According to DFT-PBEsol, FeMnY₂O₆ (Fm3̄m) has a total magnetic moment per atom of 0.7 Bohr magnetons per atom.